Calculated properties

At the r²SCAN level, La3AlO6 (space group Cmc21) shows a volume of 15.5 A^3/atom.

At the PBEsol level, cubic perovskite cesium niobate shows a shear modulus (VRH average) of 118.4 GPa, a Hill-averaged Young's modulus of 291.6 GPa, a c11 of 353.3 GPa, a c12 of 94.48 GPa, a c44 of 111.6 GPa and a Voigt-Reuss-Hill Poisson ratio ν_VRH of 0.231.